oxygen vacancy with incorporated hydrogen near the interface between amorphous Al<sub>2</sub>O<sub>3</sub> and the amorphous SiO<sub>2</sub> beneath it, 2.1 Å into the amorphous Al2O3 from interface 1 | r2SCAN meta-GGA (remark: one site in one model; the passivant doesn't stay bonded at the defect; an unsure charge correction; its depth differs with its charge; the same calculation in HSE06 missed its lab check) | (+3/+1) charge transition level above the VBM of amorphous Al<sub>2</sub>O<sub>3</sub> 1.34 eV